Calculated properties

r2SCAN predicts that cubic Sc6Os6AuGa16 (Fm-3m, No. 225) has a density of 9.32 g/cc, a decomposition energy (negative if stable) of 32 meV atom⁻¹, a cohesive energy of 4.69 eV atom⁻¹ and a total DOS at the Fermi energy of 0.49 per eV per atom.